[r2SCAN] 4H-SiC [P63mc], P on Si's site next to interstitial C, in its lowest form at each charge (remark: not checked against measurements): lowest of the three principal elastic dipole components, charge -1, Fermi level pinned to the VBM (positive = lattice dilation) = 1.3 eV, middle eigenvalue of the elastic dipole tensor, charge state -1, E_F at the valence band maximum (positive for lattice expansion) = 6.5 eV, largest principal value of the elastic dipole tensor in charge state -1 with the Fermi level at the VBM (positive for lattice expansion) = 36.3 eV
[DD-r2SCAN] AlN, complex formed by H at an interstitial site and Ca on the Al site, minimum-energy configuration at every charge state (remark: not checked against measurements): lowest principal value of the force dipole tensor at defect charge q = 0 (positive when it dilates the crystal) = 15.9 eV, middle principal value of the elastic dipole tensor P_ij at q = 0 (positive = expands the crystal) = 20.6 eV, highest principal component of the elastic dipole tensor, P_max (charge state 0, positive for expansion of the host) = 20.7 eV
[DD-r2SCAN] ZnO, Cr on the Zn site, minimum-energy configuration at every charge state (remark: not checked against measurements): lowest of the three principal elastic dipole components, charge +1, Fermi level pinned to the VBM (positive = lattice dilation) = -0.7 eV, middle eigenvalue of the elastic dipole tensor, charge state +1, E_F at the valence band maximum (positive for lattice expansion) = 1.7 eV, largest principal value of the elastic dipole tensor in charge state +1 with the Fermi level at the VBM (positive for lattice expansion) = 5.4 eV
[DD-r2SCAN] ordered Hf0.5Zr0.5O2 [Pc], complex formed by Ta on the Hf site and Al on the Hf site, ordered phase of the alloy, minimum-energy defect configuration at each q (remark: the supercell may bias an open shell's anisotropy; not checked against measurements): lowest of the three principal elastic dipole components, charge -1, Fermi level pinned to the VBM (positive = lattice dilation) = -9.3 eV, middle eigenvalue of the elastic dipole tensor, charge state -1, E_F at the valence band maximum (positive for lattice expansion) = -7.4 eV, largest principal value of the elastic dipole tensor in charge state -1 with the Fermi level at the VBM (positive for lattice expansion) = 1.9 eV